compound & symmetry & case & functional & remark & result \\
\hline
CaMnOS & Cmc21 & neutral H interstitial, 32-atom cell, from the pure elements & DFT-r2SCAN & not the ground state & defect formation enthalpy ΔH$_{f}$ 0.55 eV \\
TiNbSi & Ima2 & - & DFT-r2SCAN & - & ρ 5.913 g cm⁻³; ⟨d$_{NN}$⟩ 2.588 Å; unit cell dimension a 5.020 Å; b 6.153 Å; length of lattice vector c 6.141 Å; Ti–neighbour distance averaged over the 15 closest atoms 3.001 Å \\
Ba$_{6}$PdAu$_{2}$Ag & R3 & V$_\text{Au}$[0] (next to 1 Ag and 6 Ba), 30-atom supercell & DFT-HSE06 & - & electronic density of states near the Fermi level (within about 0.4 eV) 0.601 states/eV per atom \\
FePd$_{3}$Cu(001) & Cmcm & 5.8 Å thick film & GAM & doubtful: it includes the strain energy of another functional's geometry & E$_{surf}$ 1.41 J/m2 \\
TaMo$_{7}$Ga$_{4}$C$_{4}$ & P$\bar{6}$m2 & dopant pair: middle & DFT-HSE06 & - & electronic density of states near the Fermi level (within about 0.4 eV) 0.444 states/eV per atom \\
Ag$_{4}$Si & P$\bar{4}$2$_{1}$c & - & DFT-PBEsol & - & B$_{0}$ 101 GPa \\
WPt$_{3}$Cu$_{2}$(101) & P4/mmm & 8.0 Å thick film & DFT-PBEsol & - & electronic density of states near the Fermi level (within about 0.2 eV) 0.690 states/eV per atom \\
Hf$_{2}$TiSe$_{2}$Te$_{4}$ & - & V$_\text{Te}$[0] (next to 1 Hf and 2 Ti) in a sheet, 27-atom supercell, referenced to the pure elements & r2SCAN+SOC & doubtful: it includes the strain energy of another functional's geometry & defect formation enthalpy ΔH$_{f}$ 2.01 eV \\
Fe$_{3}$Ni & Pm$\bar{3}$n & Pt$_\text{Ni}$, 25% Pt doping & PBEsol+SOC & - & electronic density of states near the Fermi level (within about 0.4 eV) 0.959 states/eV per atom; total spin magnetic moment of the cell 34.1 μB; largest on-site spin moment 2.620 μB; maximum on-site orbital magnetic moment (absolute value) 0.080 μB \\
GaAl$_{2}$N$_{2}$P & P3m1 & - & DFT (LDA) & - & calculated E$_{gap}$ 0.00 eV \\
LuCo$_{2}$Ge$_{2}$(100) & I4/mmm & 7.7 Å thick film & DFT-HSE06 & - & calculated E$_{gap}$ 0.00 eV \\
Rh$_{4}$Ni & C2/m & - & DFT-PBEsol & - & electronic density of states near the Fermi level (within about 0.4 eV) 1.471 states/eV per atom; spin polarization near the Fermi level -6.69 %; G$_{VRH}$ 156.4 GPa; polycrystalline Young's modulus (Hill) 395.4 GPa; largest on-site spin moment 0.457 μB; polycrystalline Poisson's ratio ν (Hill average) 0.264 \\
ordered Sr$_{0.25}$Ca$_{0.75}$Zn$_{2}$ & P3m1 & V$_\text{Zn}$[0] (site 2 of 4), 36-atom supercell & DFT-r2SCAN & - & mean outward NN displacement Δr around the defect 0.049 Å; largest host-atom relaxation distance 0.146 Å \\
potassium tantalate (KTaO$_{3}$) & C2/c & (001) surface, 10.5 Å thick film & DFT-PBEsol & - & ionization potential (IP) 6.17 eV \\
LiMn$_{3}$S$_{4}$F$_{2}$ & P$\bar{3}$m1 & Se$_\text{S}$ (3-fold site), 1 of 12 replaced & rVV10 & - & electronic density of states near the Fermi level (within about 0.4 eV) 0.350 states/eV per atom; spin polarization near the Fermi level 54.23 %; total spin magnetic moment of the cell 35.79 μB; largest on-site spin moment 4.021 μB \\
FePt$_{2}$Au & - & film with its surfaces parallel to the (11$\bar{2}$0) planes, ~8 Å thick & DFT (LDA) & - & electron work function 4.99 eV \\
ordered Mg$_{0.75}$Cd$_{0.25}$O & Pmn2$_{1}$ & Cu$_\text{Cd}$, 1 of 4 replaced & DFT-HSE06 & doubtful & calculated width of the largest electronic gap close to E$_{F}$ 3.307 eV \\
MoPt2 & - & (001) film, about 12 Å thick & DFT-r2SCAN & - & electronic density of states near the Fermi level (within about 0.2 eV) 0.813 states/eV per atom \\
thallium periodate (TlIO$_{4}$) & I4$_{1}$/a & (100) surface, 8.8 Å thick film & DFT-HSE06 & - & calculated E$_{gap}$ 3.72 eV \\
Mg$_{3}$Au$_{2}$In$_{2}$Ge$_{2}$ & Cm & - & DFT (LDA) & doubtful: it includes the strain energy of another functional's geometry & Mg$_{3}$Au$_{2}$Ge$_{4}$–Mg$_{3}$Au$_{2}$In$_{4}$ mixing energy (C2/m endmembers as reference) 13.10 meV/atom \\
InGa$_{2}$As$_{2}$Sb & I$\bar{4}$m2 & Mg$_\text{Ga}$, 1 of 10 replaced & SCAN0 & - & largest on-site spin moment 0.108 μB \\
Co$_{2}$Pd$_{6}$Ni(010) & Fmmm & 11.1 Å thick film & DFT-PBEsol & - & ⟨d$_{NN}$⟩ 2.546 Å; slab thickness d between the centres of the outermost atoms 8.982 Å; shortest interatomic distance 2.535 Å \\
HoOH & F$\bar{4}$3m & - & DFT-PBEsol & doubtful & B$_{0}$ 91 GPa \\
Mg$_{4}$In$_{4}$Sn & I4/mmm & In$_\text{Mg}$[0], 27-atom supercell & HSE12s & - & electronic density of states near the Fermi level (within about 0.4 eV) 0.363 states/eV per atom \\
Au$_{2}$Zn$_{3}$(11$\bar{2}$0) & P$\bar{3}$m1 & 8.6 Å thick film & r2SCAN+D3(BJ) & - & electron work function 4.60 eV \\
In$_{2}$Ga$_{3}$PAs$_{4}$ & Cm & V$_\text{In}$[0], 30-atom supercell & DFT-HSE06 & - & calculated width of the largest electronic gap close to E$_{F}$ 0.664 eV; calculated energy separation between the highest filled and lowest empty states 0.000 eV \\
ZrMnPt2 & P4/mmm & neutral C interstitial, 32-atom cell & SOGGA & - & electronic density of states near the Fermi level (within about 0.4 eV) 0.618 states/eV per atom; spin polarization near the Fermi level -59.21 %; total spin magnetic moment of the cell 21.61 μB; largest on-site spin moment 3.024 μB \\
TaSi2 & P3212 & Au substituting for Si, 1 in 18 & mBEEF & - & electronic density of states near the Fermi level (within about 0.4 eV) 0.274 states/eV per atom \\
RhPt$_{5}$ & P4/mmm & - & DFT-r2SCAN & - & V/N 15.0 Å3/atom \\
NaBaAgSnSe$_{4}$(100) & I$\bar{4}$ & 11.1 Å thick film & mBEEF & doubtful: it includes the strain energy of another functional's geometry & E$_{surf}$ 0.23 J/m2 \\
Rh$_{4}$Ni$_{5}$(100) & I4/mmm & 7.7 Å thick film & SevenNet-0 (machine-learned potential) & - & E$_{surf}$ 2.34 J/m2 \\
Sr$_{2}$CuSi & R3m & Na$_\text{Sr}$ (site 2 of 2), 1 of 26 replaced & DFT-r2SCAN & - & unit cell dimension a 4.207 Å; length of lattice vector c 24.59 Å; mean dopant–neighbour distance over the 6 closest atoms 3.113 Å; per-atom volume change ΔV/V$_{0}$ -0.604 % \\